With PBEsol, we obtain for Rb3LuBrCl5 (P1) a mean atomic volume of 34.3 Å³/atom.
Calculations on cubic GaSb (at p = 1 GPa) with PBEsol yield an isotropic Poisson ratio (VRH) of 0.262, a longitudinal acoustic velocity (polycrystalline average) of 4.203 km/s, an isotropic aggregate VS of 2.388 km/s and a ΘD (elastic) of 260.3 K. When GaSb (F-43m) at ambient pressure is measured, the longitudinal speed of sound is 4.3 km/s, the transverse speed of sound is 2.52 km/s and the Debye temperature is 265 K (bulk value). When GaSb (sphalerite, F-43m) at ambient pressure is measured, the Poisson's ratio is 0.3.